{"formula": "Y4Al3Zn3", "sg": "Amm2", "xc": "r²SCAN", "avg. distance from Zn to its 2 NNs [Å]": 2.598}
{"formula": "K4ZnCdPbSn", "sg": "Cm", "xc": "PBEsol", "avg. distance from Zn to its 2 NNs [Å]": 2.643, "avg. distance from Cd to its 2 NNs [Å]": 2.793}